Calculations on an H atom (neighbours Ga at 1.56 Å (which has 3 O), In at 2.30 Å (5 O); nearest O at 2.67 and 2.69 Å) at an O vacancy holding one H (charge -1; as H on metal; the missing O was bonded to 2 In and 2 Ga; nearest metals Ga at 1.8 Å, In at 2.3 Å, In at 2.6 Å, Ga at 3.4 Å and Ga at 3.5 Å) in amorphous oxide of In and Ga in the atomic ratio 3:1 with LAK on r²SCAN geometries (remark: such values missed their lab check, which had only other elements; a learned potential made the glass; the structure isn't a minimum in HSE06; it may ionize in a larger cell; metals trap two of the electrons, and in HSE06 such forms are almost never as stable as charge +1; includes a lasting rearrangement of the glass) yield a NQCC C_Q for ²H of 0.084 MHz and an electric field gradient asymmetry parameter of 0.16.

With HSE06 on r²SCAN geometries, we obtain for an H atom (neighbours In at 1.80 Å (which has 5 O); nearest O at 2.62 and 2.85 Å) at an O vacancy holding one H (charge +1; as H on metal; the missing O was bonded to 4 In; nearest metals In at 2.0 Å, In at 2.4 Å, In at 2.5 Å, In at 2.6 Å and In at 3.4 Å) in amorphous In2O3 (remark: such values missed their lab check, which had only other elements; a learned potential made the glass) a NQCC C_Q for ²H of 0.051 MHz and an electric field gradient asymmetry parameter of 0.10.

Calculations on an H atom (of a hydroxyl; nearest O at 0.968 and 2.27 Å; its O has Ga at 1.93 Å (which has 5 O), Ga at 2.11 Å (4 O)) at interstitial H (charge -1; as a hydroxyl; nearest metals Ga at 2.4 Å, Ga at 2.6 Å, Zn at 2.7 Å, Ga at 3.0 Å and Ga at 3.2 Å) in amorphous oxide of Ga and Zn in the atomic ratio 5:1 with LAK on r²SCAN geometries (remark: such values missed their lab check, which had only other elements; a learned potential made the glass; metals trap two of the electrons; includes a lasting rearrangement of the glass) yield a NQCC C_Q for ²H of 0.292 MHz and an electric field gradient asymmetry parameter of 0.09.

Calculations on an H atom (neighbours Zn at 1.62 Å (which has 3 O), Zn at 1.72 Å (3 O); nearest O at 2.60 and 2.77 Å) at an O vacancy holding one H (charge +1; as H on metal; the missing O was bonded to 2 In and 2 Zn; nearest metals Zn at 1.8 Å, Zn at 2.0 Å, In at 2.1 Å, In at 3.0 Å and In at 3.7 Å) in amorphous oxide of In and Zn in the atomic ratio 2:1 with LAK on r²SCAN geometries (remark: such values missed their lab check, which had only other elements; a learned potential made the glass; includes a lasting rearrangement of the glass) yield a NQCC C_Q for ²H of 0.056 MHz and an electric field gradient asymmetry parameter of 0.58.

Calculations on an H atom (of a hydroxyl; nearest O at 1.033 and 1.46 Å; its O has Ga at 1.99 Å (which has 3 O), Zn at 2.01 Å (4 O), Zn at 2.08 Å (4 O)) at interstitial H (charge -1; as a hydroxyl; nearest metals Ga at 2.4 Å, Zn at 2.5 Å, Zn at 2.5 Å, Zn at 2.7 Å and Zn at 2.7 Å) in amorphous oxide of Ga and Zn in the atomic ratio 1:2 with HSE06 on r²SCAN geometries (remark: such values missed their lab check, which had only other elements; a learned potential made the glass; metals trap two of the electrons, and in HSE06 such forms are almost never as stable as charge +1; includes a lasting rearrangement of the glass) yield a NQCC C_Q for ²H of 0.129 MHz and an electric field gradient asymmetry parameter of 0.09.

With LAK on r²SCAN geometries, we obtain for an H atom (neighbours Zn at 1.69 Å (which has 4 O), Zn at 1.93 Å (4 O), In at 2.27 Å (5 O); nearest O at 2.54 and 2.60 Å) at interstitial H (charge -1; as H on metal; nearest metals Zn at 1.7 Å, Zn at 1.9 Å, In at 2.3 Å, Zn at 2.5 Å and Zn at 3.1 Å) in amorphous phase of In-Ga-Zn-O with 5:1:6 cation stoichiometry (remark: such values missed their lab check, which had only other elements; a learned potential made the glass; usually not the lowest form at this charge; includes a lasting rearrangement of the glass) a NQCC C_Q for ²H of 0.044 MHz and an electric field gradient asymmetry parameter of 0.43.

Calculations on an H atom (neighbours Ga at 1.59 Å (which has 3 O), In at 2.40 Å (5 O); nearest O at 2.50 and 2.75 Å) at an O vacancy holding one H (charge +1; as H on metal; the missing O was bonded to 2 In and 1 Ga; nearest metals Ga at 1.7 Å, In at 2.4 Å, In at 2.6 Å, In at 3.3 Å and In at 3.6 Å) in amorphous phase of In-Ga-Zn-O with 4:1:1 cation stoichiometry with r2SCAN (remark: such values missed their lab check, which had only other elements; a learned potential made the glass) yield a NQCC C_Q for ²H of 0.068 MHz and an electric field gradient asymmetry parameter of 0.15.

With r2SCAN, we obtain for an H atom (neighbours Ga at 1.56 Å (which has 3 O), In at 2.23 Å (5 O); nearest O at 2.56 and 2.61 Å) at an O vacancy holding one H (charge +1; as H on metal; the missing O was bonded to 2 In, 1 Ga and 1 Zn; nearest metals Ga at 1.7 Å, In at 2.2 Å, In at 2.3 Å, Zn at 2.7 Å and Ga at 3.2 Å) in amorphous phase of In-Ga-Zn-O with 3:1:1 cation stoichiometry (remark: such values missed their lab check, which had only other elements; a learned potential made the glass; includes a lasting rearrangement of the glass) a NQCC C_Q for ²H of 0.088 MHz and an electric field gradient asymmetry parameter of 0.11.